According to r²SCAN, Ca4SiSb in P4/mmm has a shear modulus of 24.5 GPa, a Young's modulus of 60.6 GPa, a Poisson ratio of 0.24, a density of 2.69 g/cm³, a hydrostatic bulk modulus of 38.6 GPa and a universal anisotropy index of 0.34.

According to r2SCAN+rVV10, the Mössbauer hyperfine parameters of 121Sb in Na8Sb2S in C2/m has an isomer shift against InSb (Sb) of 1.28 mm/s, a quadrupole coupling (Sb) of 2.78 mm/s, a field gradient Vzz (Sb) of -6.35 ×10²¹ V/m² and a field gradient's asymmetry (Sb) of 0.31.

According to r2SCAN+rVV10, NpCuCl6 in C2/m has a sizes of spin moments (with spin-orbit coupling, Cu) of 0.55 μB, a sizes of spin moments (with spin-orbit coupling, Np) of 2.66 μB and a net spin moment (with spin-orbit coupling) of 1.88 μB per formula unit.

At the r²SCAN level, Ni2YSrSi4 in Amm2 shows a permittivity at 633 nm (ε1) of 2.9 and a permittivity at 633 nm (ε2) of 13.

According to HSE06, LiEu4C3N6I3 in P6_3/mmc has a calculated band gap of 2.23 eV.

According to r²SCAN, W2Cu3Ga8 in I-43d has an electrons per atom (filled shells, Ga 4p) of 2.1 and a band centre from the Fermi level (filled shells, Ga 4p) of -4.07 eV.

According to r2SCAN+rVV10, Ag3Ho2CsTe5 in Cmcm has an electrons per atom (filled shells, Cs 5p) of 6.0, a band centre from the valence band top (filled shells, Cs 5p) of -8.82 eV, an electrons per atom (filled shells, Ag 4d) of 9.9, a band centre from the valence band top (filled shells, Ag 4d) of -4.38 eV, an electrons per atom (filled shells, Ho 5d) of 1.9 and an electrons per atom (filled shells, Te 5s) of 1.7.

According to r2SCAN+U, Tutton salt Rb2Cu(SO4)2·6H2O has a quadrupole coupling size (Cu) of 117 MHz, a highest NQR line (Cu) of 62.1 MHz, a field gradient Vzz (S) of -0.84 ×10²¹ V/m², a field gradient's asymmetry (S) of 0.63, a quadrupole coupling size (S) of 1.40 MHz and a highest NQR line (S) of 0.747 MHz.